Computed values

When Y4PtAl (F-43m, no. 216) is calculated with DFT (r2SCAN), the Al-site V_zz is 1.47 ×10²¹ V/m², the Al quadrupolar asymmetry parameter η_Q is 0.00, the Al quadrupolar coupling magnitude is 5.20 MHz and the Al NQR frequency ν_NQR (highest line) is 1.56 MHz. When Sr6Bi3O (Cmc21, no. 36) is calculated with r2SCAN+rVV10, the O-site V_zz is -0.83 ×10²¹ V/m², the O quadrupolar asymmetry parameter η_Q is 0.11, the O quadrupolar coupling magnitude is 0.513 MHz and the O NQR frequency ν_NQR (highest line) is 0.153 MHz. When La2Ga2Sn (Cmcm) is calculated with DFT (r2SCAN), the Sn-site V_zz is -10.9 ×10²¹ V/m² and the Sn quadrupolar asymmetry parameter η_Q is 0.50. We ran r2SCAN+rVV10 on C4H6AgN3O3S (P-1) and found that its Ag-site V_zz is -13.4 ×10²¹ V/m², its Ag quadrupolar asymmetry parameter η_Q is 0.63, its S-site V_zz is 14.8 ×10²¹ V/m², its S quadrupolar asymmetry parameter η_Q is 0.48, its S quadrupolar coupling magnitude is 24.8 MHz and its S NQR frequency ν_NQR (highest line) is 12.9 MHz. When Tl2Sc2SnS6 (C2/m) is calculated with r2SCAN+rVV10, the Tl-site V_zz is -10.1 ×10²¹ V/m², the Tl quadrupolar asymmetry parameter η_Q is 0.04, the Sc-site V_zz is 0.36 ×10²¹ V/m², the Sc quadrupolar asymmetry parameter η_Q is 0.64, the Sc quadrupolar coupling magnitude is 1.93 MHz and the Sc NQR frequency ν_NQR (highest line) is 0.395 MHz. When Y2NiRuZn (Imm2, no. 44) is calculated with DFT (r2SCAN), the Ru-site V_zz is -10.7 ×10²¹ V/m², the Ru quadrupolar asymmetry parameter η_Q is 0.49, the Ru quadrupolar coupling magnitude is 119 MHz, the Ru NQR frequency ν_NQR (highest line) is 34.1 MHz, the Zn-site V_zz is 8.19 ×10²¹ V/m² and the Zn quadrupolar asymmetry parameter η_Q is 0.46. When GeIrSe4 (C2/m, no. 12) is calculated with r2SCAN+rVV10, the Ge-site V_zz is -4.60 ×10²¹ V/m², the Ge quadrupolar asymmetry parameter η_Q is 0.52, the Ge quadrupolar coupling magnitude is 21.8 MHz and the Ge NQR frequency ν_NQR (highest line) is 3.55 MHz. We ran DFT (r2SCAN) on Y2MgIn (P4/mmm, no. 123) and found that its In-site V_zz is 2.31 ×10²¹ V/m², its In quadrupolar asymmetry parameter η_Q is 0.00, its In quadrupolar coupling magnitude is 43.2 MHz and its In NQR frequency ν_NQR (highest line) is 7.20 MHz. When CeZn2 (Imma, no. 74) is calculated with DFT (r2SCAN), the Zn-site V_zz is 1.75 ×10²¹ V/m², the Zn quadrupolar asymmetry parameter η_Q is 0.34, the Zn quadrupolar coupling magnitude is 5.17 MHz and the Zn NQR frequency ν_NQR (highest line) is 1.52 MHz. When Ba3Ag2Ge2 (C2/m) is calculated with DFT (r2SCAN), the Ag-site V_zz is 16.0 ×10²¹ V/m², the Ag quadrupolar asymmetry parameter η_Q is 0.52, the Ge-site V_zz is 6.87 ×10²¹ V/m², the Ge quadrupolar asymmetry parameter η_Q is 0.78, the Ge quadrupolar coupling magnitude is 32.6 MHz and the Ge NQR frequency ν_NQR (highest line) is 5.15 MHz. We ran DFT (r2SCAN) on La4ZnSn3 (Pmm2, no. 25) and found that its Zn-site V_zz is -2.66 ×10²¹ V/m², its Zn quadrupolar asymmetry parameter η_Q is 0.75, its Zn quadrupolar coupling magnitude is 7.85 MHz and its Zn NQR frequency ν_NQR (highest line) is 2.16 MHz. When LaTcRhSi2 (I-4m2, no. 119) is calculated with DFT (r2SCAN), the La-site V_zz is -17.6 ×10²¹ V/m², the La quadrupolar asymmetry parameter η_Q is 0.00, the La quadrupolar coupling magnitude is 87.5 MHz, the La NQR frequency ν_NQR (highest line) is 18.7 MHz, the Tc-site V_zz is 7.02 ×10²¹ V/m² and the Tc quadrupolar asymmetry parameter η_Q is 0.00.